Simulation summary

the reaction RhO(Cp)* → Rh(Cp)* + O* on Rh(211)
functional: harmonic transition-state theory on optB88-vdW//rev-vdW-DF2
remark: the same calculation in rev-vdW-DF2 missed its lab check on barriers; a bond is so stretched that an adsorbate may be little more than its pieces; the barrier may be far too high, as the path may not begin at the reactant's lowest pose
log10(k1/s⁻¹), forward step, T = 200 °C: 7.7
log10(k1/s⁻¹), forward step, T = 300 °C: 8.7
log10(k1/s⁻¹), forward step, T = 400 °C: 9.4

CH₂CHC(O)CCHC* + O* -> CHCHC(O)CCHC* + OH* on Mo (110)
functional: harmonic transition-state theory on optB88-vdW//rev-vdW-DF2
remark: the same calculation in rev-vdW-DF2 missed its lab check on barriers
base-10 logarithm of the per-site forward rate constant in s⁻¹ at 200 °C and unit coverages: -1.7
base-10 logarithm of the per-site forward rate constant in s⁻¹ at 300 °C and unit coverages: 0.9
base-10 logarithm of the per-site forward rate constant in s⁻¹ at 400 °C and unit coverages: 2.7
log10(k_rev/s⁻¹) at 300 °C, per site at unit coverages: 6.3

the reaction Al(CH3CH(CH2)CH3)I* → AlI* + CH3CH(CH2)CH3* on Al/Sc-terminated Al3Sc(111)
functional: harmonic transition-state theory on rev-vdW-DF2
remark: this method missed its lab check on barriers
log10(k1/s⁻¹), forward step, T = 200 °C: -0.3
log10(k1/s⁻¹), forward step, T = 300 °C: 2.0
log10(k1/s⁻¹), forward step, T = 400 °C: 3.6
log10(k_rev/s⁻¹) at 300 °C, per site at unit coverages: 6.2

reaction Si(CH3)(N(C(CH3)(NCH3))(CH3))* → SiN(C(CH3)(NCH3))(CH3)* + CH3* on Co(0001)
functional: harmonic transition-state theory on RPBE//rev-vdW-DF2
log10(k1/s⁻¹), forward step, T = 200 °C: 0.6
log10(k1/s⁻¹), forward step, T = 300 °C: 2.8
log10(k1/s⁻¹), forward step, T = 400 °C: 4.3
log10(k_rev/s⁻¹) at 300 °C, per site at unit coverages: 3.8